| Crystal | Space group | Case | Method | Remark | Result | experimental value |
|---|---|---|---|---|---|---|
| Pd3P2S8 | P-3m1 | neutral Pd vacancy, Pd-rich | r2SCAN+rVV10 | - | E_form 2.69 eV | - |
| beta-GaAlO3 | - | - | r²SCAN | - | nearest-neighbour bond length d(Ga–O) 1.83 Å; nearest-neighbour bond length d(Al–O) 1.85 Å | - |
| MgMoO4·H2O | P-1 | Mo on Mg's site | r2SCAN with HSE06 band edges | - | emission bandwidth at room temperature for electron capture by a center of charge +2 0.66 eV | - |
| ZnO | - | iron interstitial migration, doubly positive, unpaired electrons: 4 | CCSD(T) embedded in RPA+ | The program warned of embedding_open_shell_cut; this method missed its lab check | ΔE_m for migration in the (0 0 1) plane 0.55 eV | - |
| PdTeBr2 | P-1 | - | r2SCAN+rVV10 | - | calculated E_g 0.82 eV | - |
| CuHg2InSe4 | Cm | - | r2SCAN+rVV10 | - | volume 26.4 Å^3/atom | - |
| Ba2La2CoTe2O12 | R-3 | (0001) surface, terminated by Ba over 3 O, from the bulk band edges | r2SCAN+U | - | IP 4.29 eV | - |
| ZnSe | - | - | r2SCAN with HSE06 band edges | - | p-type pinning energy E_pin(p) − E_VBM -0.47 eV; depth of the n-type pinning level below E_C -0.15 eV | - |
| monoclinic HfO2 | P21/c | Zr_Hf–O_i pair | r²SCAN | - | pairing energy (positive means attraction) for Zr_Hf⁰ + O_i⁺² ⇌ (Zr_Hf-O_i)⁺² 0.04 eV; pairing energy (positive means attraction) for Zr_Hf⁰ + O_i⁰ ⇌ (Zr_Hf-O_i)⁰ 0.06 eV; pairing energy (positive means attraction) for Zr_Hf⁰ + O_i⁻² ⇌ (Zr_Hf-O_i)⁻² 0.09 eV | - |
| La3In4Ge | I4/mcm | P in dilute solid solution | r²SCAN | it replaces Ge; with a chemical potential of -0.89 eV for the replaced atom | dissolution energy from the elemental solute -2.34 eV | - |
| Cu2ZnSiS4 | Pc | self-localized hole | r²SCAN | no self-trapped carrier was found | trapping energy 0.00 eV | - |
| Y6P2Se3S | C2/m | (11-2) surface, terminated by Y6P2Se3S over Y6P2Se3S | r²SCAN | - | outward relaxation of surface Se atoms relative to the slab center 0.15 Å; outward relaxation of surface P atoms relative to the slab center 0.10 Å; outward relaxation of surface S atoms relative to the slab center 0.04 Å | - |
| GeS2 | I-42d | P_S defect | r2SCAN with HSE06 band edges | - | ε(+3/+1) − E_v 0.36 eV; E_c − ε(+3/+1) 3.34 eV; ε(+1/0) − E_v 0.72 eV; donor ionization energy (+1/0) 2.98 eV; acceptor ionization energy (0/−1) 1.91 eV; E_c − ε(0/−1) 1.79 eV | - |
| Tb(HCO2)3 | R3m | (11-20) surface, terminated by O over H, C and O | r²SCAN | - | outward relaxation of surface O atoms relative to the slab center -0.92 Å | - |
| AgAlSeS | Cc | S_Al defect | r2SCAN with HSE06 band edges | - | number of unpaired spins in charge state +1 0.00; number of unpaired spins in charge state 0 1; number of unpaired spins in charge state -1 0.00; number of unpaired spins in charge state -2 1; number of unpaired spins in charge state -3 0.00 | - |
| BiBO3 | P21/c | interstitial H | HSE06 | - | ε(+1/−1) − E_v 2.87 eV; E_c − ε(+1/−1) 1.56 eV | - |
| DyPS4 | I41/acd | (112) surface, ending in S over half a plane of S and S, from the bulk band edges | HSE06 | 4f levels left out | IP 7.27 eV | - |
| ZrCoSi | Pnma | (101) surface, terminated by Zr2Si over Co | r²SCAN | - | outward relaxation of surface Zr atoms relative to the slab center -0.10 Å; outward relaxation of surface Si atoms relative to the slab center -0.10 Å | - |
| zinc blende BP | - | S_P defect, in the growth that favours it most | r2SCAN with HSE06 band edges | further charges may be stable | E_f(q = +1, E_F = E_VBM) 0.22 eV; E_f(q = 0, E_F = E_VBM) 2.13 eV | - |
| scheelite-type KReO4 | - | (001) surface, terminated by 2 O over KRe, from the bulk band edges | HSE06 | - | electron affinity χ 3.14 eV | - |
| Sc3GaO6 | R-3 | Cl on O's site, site 18f at 0.03 0.21 0.4 | HSE06 | - | ε(+1/−1) − E_v 5.31 eV; E_c − ε(+1/−1) 0.95 eV | - |
| wolframite-type MgWO4 | P2/c | - | r²SCAN | - | E_f -2.65 eV/atom | formation enthalpy = -1515.9 kJ/mol (monoclinic, 298.15 K) |
| Cs3Co(NO2)6 | Fm-3 | (111) surface, ending in half a plane of Cs over 3 O | r2SCAN+U | - | calculated band gap at the surface 3.04 eV | - |
| stannite Cu2CdSiTe4 | I-42m | (110) surface, terminated by Te over 2 Cu, from the bulk band edges | r2SCAN+rVV10 | - | IP 5.36 eV | - |